Simulation summary

Calculations on an O atom (neighbours Ga at 1.87 Å (which has 3 O), Ga at 1.91 Å (4 O), In at 2.29 Å (6 O), In at 2.46 Å (6 O); 2.96 Å from the defect) at an O vacancy (charge +1; the missing O was bonded to 2 Ga and 2 Zn; nearest metals Zn at 1.8 Å, Ga at 2.1 Å, Ga at 2.4 Å, Zn at 2.6 Å and Ga at 3.1 Å) in InGaZnO₄ in a low-density amorphous state at 5.53 g/cm³ with r2SCAN (remark: a learned potential made the glass; this form is never the stable one in HSE06) yield a s-orbital spin population in the atom's PAW sphere of 0.003 electrons and a p contribution to the atom's net spin in its projector augmented-wave (PAW) sphere of 0.045 electrons.